First-principles data

AM05 gives a substitutional H impurity at the O site ($\mathrm{H_{O}}$) (4-fold site) in plumbic oxide (PbO$_2$) [Pnma, no. 62] (substitution level 1/16) a N(E) within ~0.4 eV of E$_F$ of 0.083 states/eV per atom.

DFT-PBEsol predicts that a substitutional Zn impurity at the Al site ($\mathrm{Zn_{Al}}$) (12-fold site) in Al$_4$CuPdY$_2$ [Amm2, no. 38] (substitution level 1/16) has a N(E) within ~0.4 eV of E$_F$ of 0.387 states/eV per atom.

DFT-r2SCAN predicts that Sn substituting for Ti (site 1 of 2) in HfTi2Cr2N5 [R3m] (1 in 8) has a N(E) within ~0.4 eV of E$_F$ of 0.277 states/eV per atom, a spin polarisation near the Fermi level of -10.01 %, a total spin magnetic moment of the cell of 19.4 μ_B and a max. atomic spin moment m$_s$ of 2.636 μ_B.

DFT-HSE06 predicts that a substitutional Mo impurity at the W site ($\mathrm{Mo_{W}}$) in WZn$_6$ [Fm$\bar{3}$m, no. 225] (substitution level 1/4) has a N(E) within ~0.4 eV of E$_F$ of 0.451 states/eV per atom.

DFT-r2SCAN predicts that a substitutional Al impurity at the Ga site ($\mathrm{Al_{Ga}}$) in GaNb$_6$Ti [Amm2, no. 38] (substitution level 1/4) has a N(E) within ~0.4 eV of E$_F$ of 1.004 states/eV per atom.

DFT-HSE06 gives a substitutional Lu impurity at the Mn site ($\mathrm{Lu_{Mn}}$) in tau-manganese aluminum (substitution level 1/16) a N(E) within ~0.4 eV of E$_F$ of 0.385 states/eV per atom, a spin polarisation near the Fermi level of -37.52 % and a max. atomic spin moment m$_s$ of 3.917 μ_B.

DFT-r2SCAN gives a substitutional Al impurity at the Sn site ($\mathrm{Al_{Sn}}$) (9-fold site) in Ca$_2$NiSn$_2$ [C2/m, no. 12] (substitution level 1/12) a N(E) within ~0.4 eV of E$_F$ of 0.534 states/eV per atom.

DFT-HSE06 predicts that Ag substituting for Cu in MnCo2CuN [P2/m] (1 in 6) has a N(E) within ~0.4 eV of E$_F$ of 0.179 states/eV per atom, a spin polarisation near the Fermi level of -52.99 %, a total spin magnetic moment of the cell of 43.76 μ_B and a max. atomic spin moment m$_s$ of 3.608 μ_B.

r2SCAN+SOC predicts that AgAuSr [Pnma, no. 62] (remark: doubtful) has a N(E) within ~0.4 eV of E$_F$ of 0.355 states/eV per atom.

DFT-r2SCAN predicts that a substitutional Ga impurity at the Si site ($\mathrm{Ga_{Si}}$) (6-fold site) in Ni$_6$Si$_4$Zr [P$\bar{6}$m2, no. 187] (substitution level 1/12) has a N(E) within ~0.4 eV of E$_F$ of 0.483 states/eV per atom.

HSE03 predicts that Ba$_3$Nb$_2$O$_9$Sc [P$\bar{3}$m1, no. 164] has a N(E) within ~0.4 eV of E$_F$ of 0.203 states/eV per atom.

GAM predicts that a substitutional In impurity at the Al site ($\mathrm{In_{Al}}$) (next to 4 Al, 2 Nb and 6 Ti) in Al$_3$NbTi$_2$ [Cmmm, no. 65] (substitution level 1/18) has a N(E) within ~0.4 eV of E$_F$ of 0.700 states/eV per atom.

DFT-PBEsol predicts that a neutral Ti-on-Zn antisite in Ti2NbZn [I4/mmm] (36-atom cell) has a N(E) within ~0.4 eV of E$_F$ of 1.087 states/eV per atom.

MGGAC gives Pd2AuZn6 [P-62m] a N(E) within ~0.4 eV of E$_F$ of 0.310 states/eV per atom.

DFT-r2SCAN predicts that EuFe$_2$P$_2$ [I4/mmm, no. 139] has a N(E) within ~0.4 eV of E$_F$ of 0.980 states/eV per atom, a spin polarisation near the Fermi level of 55.29 % and a max. atomic spin moment m$_s$ of 6.397 μ_B.

r2SCAN+D3(BJ)-ATM predicts that a substitutional Y impurity at the La site ($\mathrm{Y_{La}}$) in LaScZn$_2$ [P4/mmm, no. 123] (substitution level 1/8) has a N(E) within ~0.4 eV of E$_F$ of 0.838 states/eV per atom.

r2SCAN+SOC gives a substitutional Zr impurity at the Y site ($\mathrm{Zr_{Y}}$) (8-fold site) in Ge$_3$Y$_5$ [P6$_3$/mcm, no. 193] (substitution level 1/20) a N(E) within ~0.4 eV of E$_F$ of 0.574 states/eV per atom.

DFT-r2SCAN predicts that the neutral Ir vacancy ($\mathrm{V_{Ir}}$) in AlIrMo$_5$Ru [Pmm2, no. 25] (32-atom supercell) has a N(E) within ~0.4 eV of E$_F$ of 0.712 states/eV per atom.

DFT (LDA) gives a neutral Pt-on-Ag antisite in PtAgF6 [R-3] (32-atom cell) a N(E) within ~0.4 eV of E$_F$ of 0.608 states/eV per atom.

r2SCAN+D3(BJ)-ATM gives the neutral W vacancy ($\mathrm{V_{W}}$) (site 2 of 3) in Mo$_3$N$_7$TaW$_3$ [Cm, no. 8] (42-atom supercell) a N(E) within ~0.4 eV of E$_F$ of 0.412 states/eV per atom.

DFT-PBEsol gives the neutral Cu vacancy ($\mathrm{V_{Cu}}$) in CuIn$_4$Mg [I4/mcm, no. 140] (24-atom supercell) a N(E) within ~0.4 eV of E$_F$ of 0.362 states/eV per atom.

rev-vdW-DF2 predicts that a substitutional P impurity at the Te site ($\mathrm{P_{Te}}$) (site 2 of 2) in Pt$_2$SSe$_2$Te [Pm, no. 6] (substitution level 1/4) has a N(E) within ~0.4 eV of E$_F$ of 0.233 states/eV per atom.

When Fe (Im-3m) is measured, the ordered moment is 2.18 μB (for Fe, spin moment, 3d plus 4s, neutron diffraction). DFT-r2SCAN predicts that bcc elemental iron has a N(E) within ~0.4 eV of E$_F$ of 0.777 states/eV per atom, a spin polarisation near the Fermi level of -64.77 % and a max. atomic spin moment m$_s$ of 2.714 μ_B.

DFT-r2SCAN gives the neutral Nb vacancy ($\mathrm{V_{Nb}}$) in F$_5$Nb$_2$ [Im$\bar{3}$m, no. 229] (42-atom supercell) (remark: doubtful: the average over energy may be far from the value at the Fermi level itself, and can even change the other way) a N(E) within ~0.4 eV of E$_F$ of 0.254 states/eV per atom.

MGGAC gives Mg$_2$Pd$_8$Pt$_3$ [P$\bar{1}$, no. 2] a N(E) within ~0.4 eV of E$_F$ of 0.993 states/eV per atom.

r2SCAN+D3(BJ) predicts that the neutral Zr self-interstitial ($\mathrm{Zr_{i}}$) in HfS$_6$TaZr [P312, no. 149] (27-atom supercell) has a N(E) within ~0.4 eV of E$_F$ of 0.398 states/eV per atom.

DFT-r2SCAN gives the neutral La vacancy ($\mathrm{V_{La}}$) in La$_4$Pt [I4/m, no. 87] (25-atom supercell) a N(E) within ~0.4 eV of E$_F$ of 1.242 states/eV per atom.

HISS gives a substitutional Ru impurity at the Ti site ($\mathrm{Ru_{Ti}}$) in 211 MAX phase AlCTi$_2$ (substitution level 1/16) a N(E) within ~0.4 eV of E$_F$ of 0.299 states/eV per atom.

DFT-r2SCAN predicts that Fe substituting for Ta in Ba2TaNbO6 [Fm-3m] (1 in 4) (remark: doubtful) has a N(E) within ~0.4 eV of E$_F$ of 0.205 states/eV per atom and a total spin magnetic moment of the cell of 2.369 μ_B.

HISS gives IrNpSn [P$\bar{6}$2m, no. 189] a N(E) within ~0.4 eV of E$_F$ of 0.228 states/eV per atom, a spin polarisation near the Fermi level of 36.34 % and a max. atomic spin moment m$_s$ of 3.053 μ_B.

HSE06+D3(BJ) gives a substitutional Pb impurity at the Sn site ($\mathrm{Pb_{Sn}}$) (next to 3 S and 3 Se) in NbS$_8$Se$_2$Sn$_4$ [P$\bar{3}$m1, no. 164] (substitution level 1/16) a N(E) within ~0.4 eV of E$_F$ of 0.142 states/eV per atom.

r2SCAN+rVV10 gives V substituting for Ti in ScTiNi [P-62m] (1 in 9) a N(E) within ~0.4 eV of E$_F$ of 0.741 states/eV per atom, a spin polarisation near the Fermi level of 1.07 %, a total spin magnetic moment of the cell of 1.053 μ_B and a max. atomic spin moment m$_s$ of 1.527 μ_B.